hexagonal Mg-Ga compound MgGa2 (space group P6/mmm) | r2SCAN | net magnetic moment μ 0.0 μB/atom
rhombohedral RhPSe (space group R3) | r2SCAN | net magnetic moment μ 0.0 μB/atom